{"formula": "a-Al₂O₃ with a surface OH coverage of 7.2 per nm²", "case": "reaction [C2H3O2]* + WF6 → F* + [C2H3O2]WF5* at a full inhibitor layer of acetic acid (bound by AcOH + OH* → C2H3O2* + H2O; 5.4 per nm²), simulation cell cross-section 1.11 nm²", "xc": "r²SCAN+rVV10", "remark": "an unconfirmed saddle; one patch of a glass that a learned potential made; other bonds change too; the reference layer relaxed to a lower form; the slab has a lower form", "reacting W-O distance at the transition state [Å]": 1.98, "reacting F-Al distance at the transition state [Å]": 1.83, "reacting W-F distance at the transition state [Å]": 2.35, "reacting O-Al distance at the transition state [Å]": 3.40}